First-principles data

O vacancy with added S near the amorphous SiO2/amorphous InGaZnO4 interface, 1.6 Å into the amorphous SiO2 from interface 1; TASK (remark: one site in one model; one charge is only metastable; the same calculation in HSE06 missed its lab check); thermodynamic charge-state transition energy (+2/0) measured from the valence band top of amorphous InGaZnO4: -0.15 eV; thermodynamic charge-state transition energy (+1/0) measured from the valence band top of amorphous InGaZnO4: -0.41 eV
α-quartz SiO2, P_Si–Sn_Si complex, charge 0, spin 1/2, about C1 symmetry, nucleus: O with 1 Si at 1.60 Å and 1 Sn at 2.02 Å, 2.02 Å from the atom with the most spin; r2SCAN on HSE06 geometries (remark: in a test radical the isotropic part was over 25% off the all-electron value); ¹⁷O isotropic hyperfine coupling constant: -96.8 MHz; anisotropic part b of the ¹⁷O hyperfine interaction (A∥ = a_iso + 2b): -31.5 MHz
rutile TiO2 (space group #136), Hg_Ti, net spin 0 μB at charge 0 and 1 μB at charge -1, in a metastable form at charge -1; DFT (r2SCAN) (remark: one charge is never the lowest (negative U); one charge would lose its carrier to a band; depends on the cell's size; such barriers missed their lab check, and real ones can be far lower); classical activation energy for electron capture at charge 0, from the CC diagram: 0.12 eV; non-radiative electron-capture barrier by Marcus theory, starting from charge state 0: 0.12 eV
a-InGaO (In:Ga = 1:2), O atom (neighbours Ga at 1.86 Å (which has 4 O), In at 2.09 Å (5 O), Ga at 2.12 Å (5 O), In at 2.26 Å (6 O)), defect-free, quenched sample 4, 1 eV broadening, energy scale calibrated to ZnO's measured peak; LAK with a full core hole on r2SCAN geometries (remark: such values missed their lab check; a learned potential made the glass); oxygen K-edge XAS onset (0.25 Mb cross-section threshold): 532.13 eV; centroid energy of the O K-edge absorption spectrum between 528 and 548 eV: 538.81 eV; O K-edge NEXAFS peak position (1st of 4): 533.5 eV; energy of the 2nd of 4 peaks in the O K-edge XANES: 536.7 eV; photon energy at the 3rd of 4 O K-edge absorption maxima: 539.7 eV; energy of the 4th of 4 peaks in the oxygen K-edge X-ray absorption spectrum: 546.4 eV
adsorbate-free GaN(10-10), ordered monolayer of the phosphonic acid C6H6F9O3P (R-PO(OH)2 → RPO3H* + H*, R = 1H,1H,2H,2H-perfluorohexyl, H* on a surface anion), 2.43 molecules per nm², 2 per cell; rev-vdW-DF2 (remark: this kind of calculation missed its lab check; protons moved, so the layer isn't quite the equation's product); SAM thickness (uncoated surface's top atom to molecules' top atom, H atoms excluded): 8.0 Å
Si3≡Si• dangling bond near the HfSiO4/Si(001) interface, 0.5 Å into the Si from interface 2, the lower (001) face of Si against HfSiO4, total charge 0, reaction: Si-H + HF → Si-F + H2; HSE06 + transition-state theory with a kT/h prefactor (remark: one path at one site in one model; not checked against measurements); log10(k_f/s⁻¹) with zero-point energy correction at 125 °C: -4.8; log10(k_f/s⁻¹) with zero-point energy correction at 400 °C: 2.7; log10(k_rev/s⁻¹) with zero-point energy correction at 125 °C: -11.6; log10(k_rev/s⁻¹) with zero-point energy correction at 400 °C: -1.4
•In≡P2O dangling bond with an added H, near the HfO2/InP(001) interface with In termination, 1.0 Å into the InP from interface 2, the lower cation-terminated (001) face of InP against HfO2; DFT (r2SCAN) (remark: one site in one model; a lower structure may be missing; a form with H as a separate proton is probably lower; not checked against measurements); H dissociation energy to an interstitial site 6.1 Å into InP, E_F at E_V of InP (positive if bound): -1.06 eV
a-GaZnO (Ga:Zn = 5:1), Ga atom (bonded to 5 O at 1.83 to 2.18 Å), defect-free, quenched sample 4; r2SCAN with semicore states (remark: such values missed their lab check; a learned potential made the glass); nuclear quadrupole coupling constant C_Q of ⁷¹Ga: -11.8 MHz